O vacancy with added 2 F near the interface of SiO2 on Si(001) (model 3), 0.3 Å into the Si from interface 1 / TASK (remark: one site in one model; one charge is only metastable; includes a wider rearrangement of the stack; the same calculation in HSE06 missed its lab check) / thermodynamic transition level ε(+2/0) relative to the Si valence band maximum -1.06 eV / thermodynamic transition level ε(+1/0) relative to the Si valence band maximum -1.57 eV
an O vacancy near the interface of HfO2/SiO2 on Si(001) (model 2), 2.8 Å into the amorphous SiO2 from interface 3, the second interface of SiO2 with HfO2, at a site bonded to 2 Si / HISS (remark: one site in one model; one charge is only metastable; not converged with the cell's size; the same calculation in HSE06 missed its lab check) / thermodynamic transition level ε(+2/0) relative to the Si valence band maximum -0.52 eV
N-vacancy center plus extra H in the near-interface region of the Si3N4/Si(001) structure, 0.3 Å into the amorphous Si3N4 from interface 1 / HSE06 (remark: one site in one model; a metastable level; the defect moves or rebonds away from this site; includes a wider rearrangement of the stack; its depth differs with its charge; this method missed its lab check) / thermodynamic transition level ε(+1/0) relative to the Si valence band maximum 0.68 eV
Si vacancy near the Al2O3/Si(001) interface, 8.6 Å into the Si from interface 1, the upper (001) face of Si against Al2O3, at a site bonded to 4 Si / HSE06 (remark: one site in one model; the defect moves or rebonds away from this site; this method missed its lab check) / thermodynamic transition level ε(-1/-2) relative to the Si valence band maximum 1.05 eV / EC − Et (-1/-2, Si) 0.07 eV / -1/-2 trap level above the valence band edge of amorphous Al2O3 3.27 eV / separation between the amorphous Al2O3 conduction-band edge and the -1/-2 trap level, EC − Et 2.17 eV
a regular Si-Si bond with added 2 H near the interface of Si4O5N2 on Si(001), 0.1 Å into the amorphous Si4O5N2 from interface 2 / HSE06 (remark: one site in one model; one charge is only metastable; the passivant doesn't stay bonded at the defect; the defect moves or rebonds away from this site; this method missed its lab check) / thermodynamic transition level ε(+2/0) relative to the Si valence band maximum -0.15 eV
an O vacancy near the interface of Si2N2O on Si(001), 1.9 Å into the amorphous Si2N2O from interface 1, at a site bonded to 2 Si / TASK (remark: one site in one model; one charge is only metastable; the same calculation in HSE06 missed its lab check) / thermodynamic transition level ε(+2/0) relative to the Si valence band maximum -1.16 eV / thermodynamic transition level ε(+1/0) relative to the Si valence band maximum -2.46 eV
a Ge vacancy near the interface of pseudomorphic Ge on Si(001), 8.0 Å into the Ge from interface 1, at a site bonded to 4 Ge / HSE06 (remark: one site in one model; this method missed its lab check) / thermodynamic transition level ε(-1/-2) relative to the Si valence band maximum 1.24 eV / EC − Et (-1/-2, Si) -0.11 eV
nitrogen substituting for silicon with added hydrogen close to the interface between HfO2 and Si(001), 1.8 Å into the Si from interface 1, the upper (001) face of Si against HfO2 / r2SCAN (remark: one site in one model; a metastable level in HSE06; the passivant doesn't stay bonded at the defect; includes a wider rearrangement of the stack; its depth differs with its charge; the same calculation in HSE06 missed its lab check) / thermodynamic transition level ε(-1/-2) relative to the Si valence band maximum 0.13 eV
O vacancy near the interface of ZrO2/SiO2 on Si(001), 0.1 Å into the amorphous ZrO2 from interface 3, the second interface of SiO2 with ZrO2, at a site bonded to 1 Si + 2 Zr / r2SCAN (remark: one site in one model; one charge is only metastable; a lower structure may be missing; the same calculation in HSE06 missed its lab check) / thermodynamic transition level ε(+2/0) relative to the Si valence band maximum -0.10 eV
O vacancy near the interface of Hf0.5Zr0.5O2/SiO2 on Si(001), 1.0 Å into the amorphous SiO2 from interface 4, the lower (001) face of Si against SiO2, at a site bonded to 2 Si / r2SCAN (remark: one site in one model; one charge is only metastable; not converged with the cell's size; the same calculation in HSE06 missed its lab check) / thermodynamic transition level ε(+2/0) relative to the Si valence band maximum -0.49 eV